DFT results

NaCoSiO4 [Pnma, #62] | PBE+U | total magnetic moment per atom 0.00 Bohr magnetons per atom
In2GaAlP4 [I-4, #82], +2% biaxial strain in the (100) plane | AM05 | me* 0.11 m_0
CuPt-ordered InAlP2 [R3m, #160] | DFT (PBEsol) (remark: without LO-TO splitting) | highest Γ-point phonon frequency 418 cm^-1
ZrTi3O8 [P-4m2, #115], -0.75% uniaxial strain along [110] | PET-OMat-S (machine-learned potential) | average volume per atom 12.4 A^3/atom
Ni2InSb [Pmn2_1, #31], +3.6% shear strain between [001] and [010] | DFT (PBEsol) | average nearest-neighbor distance 2.558 Å | smallest first-neighbour distance of indium 2.618 Å | longest In–X distance (X = first-shell neighbor) 2.873 Å
Gd2GeSi [Amm2] | PET-OMat-S (machine-learned potential) | wavenumber of the lowest-lying optical phonon at the Brillouin zone centre (negative if imaginary) 82.50 cm^-1
BaHgPbSe3 [P-6, #174] | DFT (PBE) | lattice parameter a 7.609 Å | cell parameter along the c axis 5.092 Å | D_calc 5.086 g cm⁻³ | average nearest-neighbor distance 2.935 Å | smallest first-neighbour distance of selenium 2.595 Å | longest Se–X distance (X = first-shell neighbor) 2.595 Å
pyrite CoS2, spins alternating (001) planes | DFT (PBEsol) | total magnetic moment per atom 0.00 Bohr magnetons per atom [observed: CoS2 (pyrite, Pa-3): saturation moment per atom = 0.293 μB]
2H-AgGaO2, -3.6% biaxial strain in the (0001) plane, other dimensions held | PBE+D3 | harmonic average of the effective mass of holes over crystal directions 1.246 m_0
MgZnPI [P3m1] | SevenNet-0 (machine-learned potential) | VRH shear modulus G 8.23 GPa | aggregate Young's modulus Y (VRH) 22.65 GPa | elastic constant C11 52.78 GPa | elastic constant C12 32.33 GPa | elastic constant C13 15.85 GPa | elastic constant C33 44.45 GPa
LaAlO3 [I4/mcm, #140] | DFT (PBEsol) | ΔE (vs. Pm-3m phase) -5.17 meV per atom
AgGaTe2 [I-42d, #122] | DFT (PBEsol) | computed minimum direct band gap 0.271 eV [observed: band gap = 1.32 eV (chalcopyrite, 300 K)]